At the optB86b-vdW level, the (001) surface plane of IrPtSi₂ (space group P2₁/m, monoclinic) (6.1 Å thick film) shows a density of states within about 0.2 eV of the Fermi level of 0.386 states/eV per atom.
According to DFT-PBEsol, the (110) surface plane of TiVN₂ (space group P4/mmm, tetragonal) (6.2 Å thick film) has a density of states within about 0.2 eV of the Fermi level of 0.641 states/eV per atom, a spin polarisation near the Fermi level of 21.97 % and a largest spin moment on one atom of 0.386 μB.
At the BLYP level, LiRh₂As (space group Fm3̄m, cubic) shows a density of states within about 0.2 eV of the Fermi level of 0.658 states/eV per atom and a mean Fermi velocity of 2.080 10⁵ m/s.
At the DFT-PBEsol level, the (111) surface plane of face-centered cubic metallic silver (9.4 Å thick film) shows a density of states within about 0.2 eV of the Fermi level of 0.307 states/eV per atom.
At the DFT (LDA) level, the (11-20) surface of WC-type NbN (space group P-6m2) (10.3 Å film) shows a density of states within about 0.2 eV of the Fermi level of 0.482 states/eV per atom.
At the optB88-vdW level, the (100) surface plane of LiIr₃ (space group Imm2, orthorhombic) (6.7 Å thick film) shows a density of states within about 0.2 eV of the Fermi level of 0.850 states/eV per atom.
According to DFT-PBE, a (110) film of AuCu (about 10 Å thick, with Zn for the outermost Au) (remark: doubtful) has a density of states within about 0.2 eV of the Fermi level of 0.389 states/eV per atom.
According to DFT-PBEsol, Be₂GaTi₃ (space group P3̄m1, trigonal) has a density of states within about 0.2 eV of the Fermi level of 0.759 states/eV per atom.
According to DFT-PBE, ordered TiSi₀.₅Ge₁.₅ (space group C2, monoclinic) has a density of states within about 0.2 eV of the Fermi level of 0.369 states/eV per atom.
According to DFT-PBEsol, the (11-20) surface of L11 CuNi (space group R-3m) (5.0 Å film) (remark: doubtful) has a density of states within about 0.2 eV of the Fermi level of 1.391 states/eV per atom.
According to DFT (r2SCAN), the (100) surface of TaMo2 (space group Fmmm) (6.3 Å film) has a density of states within about 0.2 eV of the Fermi level of 1.230 states/eV per atom.
At the PBE+D3 level, the (110) surface plane of CuSn₄ (space group Ccce, orthorhombic) (8.3 Å thick film) (remark: doubtful) shows a density of states within about 0.2 eV of the Fermi level of 0.400 states/eV per atom.
According to vdW-DF, PdNi₂ (space group C2/c, monoclinic) has a density of states within about 0.2 eV of the Fermi level of 1.586 states/eV per atom, a spin polarisation near the Fermi level of -80.57 % and a largest spin moment on one atom of 0.716 μB.
According to PBE+D3(BJ), a free-standing 2D crystal of VOCl (vanadium oxymonochloride) (space group Pmmn, orthorhombic) (1 monolayer) has a density of states within about 0.2 eV of the Fermi level of 0.749 states/eV per atom, a spin polarisation near the Fermi level of 100 % and a largest spin moment on one atom of 1.494 μB.
According to rSCAN, the (110) surface plane of ScNbGa₂ (space group P4/mmm, tetragonal) (10.2 Å thick film) has a density of states within about 0.2 eV of the Fermi level of 0.604 states/eV per atom.
According to DFT-PBEsol, the (010) surface plane of WTa (space group Cmmm, orthorhombic) (13.7 Å thick film) has a density of states within about 0.2 eV of the Fermi level of 0.818 states/eV per atom.
At the DFT-PBEsol level, the (101̄1) surface plane of Ca₂N (calcium subnitride) (space group R3̄m, rhombohedral) (9.1 Å thick film) shows a density of states within about 0.2 eV of the Fermi level of 0.376 states/eV per atom.
According to DFT (LDA), the (010) surface plane of Hf₄ZnSn (space group C2/m, monoclinic) (5.4 Å thick film) has a density of states within about 0.2 eV of the Fermi level of 1.115 states/eV per atom.
According to DFT (LDA), the (100) surface of PtBi2 (space group I4/mmm) (6.8 Å film) has a density of states within about 0.2 eV of the Fermi level of 0.561 states/eV per atom.
At the RPBE level, D019 Ti3Sn (space group P63/mmc) shows a density of states within about 0.2 eV of the Fermi level of 1.021 states/eV per atom.
According to DFT (r2SCAN), the (001) surface plane of C54-titanium disilicide (4.3 Å thick film) has a density of states within about 0.2 eV of the Fermi level of 0.673 states/eV per atom.
According to DFT-PBE, the (010) surface plane of Ta₂WCN₂ (space group Amm2, orthorhombic) (18.4 Å thick film) has a density of states within about 0.2 eV of the Fermi level of 0.340 states/eV per atom.
According to DFT-PBEsol, the (111) surface of Co (space group Fm-3m) (10.2 Å film) has a density of states within about 0.2 eV of the Fermi level of 1.168 states/eV per atom, a spin polarisation near the Fermi level of -73.47 % and a largest spin moment on one atom of 1.733 μB.
According to DFT (r2SCAN), a (010) film of AlBN2 (about 10 Å thick (on the ordered crystal's own axes), with In for the outermost Al) has a density of states within about 0.2 eV of the Fermi level of 0.214 states/eV per atom.
According to DFT (r2SCAN), the (110) surface plane of TiTaGe₂Si₂ (space group F222, orthorhombic) (4.2 Å thick film) has a density of states within about 0.2 eV of the Fermi level of 0.489 states/eV per atom.
At the LDA (VWN) level, a slab model of the (111) surface of Ni₃Fe (film thickness ~10 Å) shows a density of states within about 0.2 eV of the Fermi level of 0.927 states/eV per atom, a spin polarisation near the Fermi level of -60.22 % and a largest spin moment on one atom of 2.909 μB.
According to DFT (r2SCAN), the (112̄0) surface plane of BaAlSi (space group P6̄m2, hexagonal) (10.7 Å thick film) has a density of states within about 0.2 eV of the Fermi level of 0.545 states/eV per atom.
According to DFT-PBEsol, TiCu (space group P4/mmm) has a density of states within about 0.2 eV of the Fermi level of 1.047 states/eV per atom and a mean Fermi velocity of 4.237 10⁵ m/s.
At the DFT (r2SCAN) level, B20 RhGe (space group P213) (remark: doubtful) shows a density of states within about 0.2 eV of the Fermi level of 0.188 states/eV per atom.
At the BLYP level, the (110) surface of Fe2CoAl (space group P4/mmm) (3.9 Å film) shows a density of states within about 0.2 eV of the Fermi level of 0.924 states/eV per atom, a spin polarisation near the Fermi level of -48.95 % and a largest spin moment on one atom of 2.432 μB.
According to DFT-PBEsol, the (111) surface of L12 PtFe3 (space group Pm-3m) (6.5 Å film) has a density of states within about 0.2 eV of the Fermi level of 1.268 states/eV per atom, a spin polarisation near the Fermi level of -79.75 % and a largest spin moment on one atom of 2.956 μB.
At the DFT-PBE level, the (100) surface of eta2-AlCu (space group C2/m) (10.9 Å film) shows a density of states within about 0.2 eV of the Fermi level of 0.324 states/eV per atom.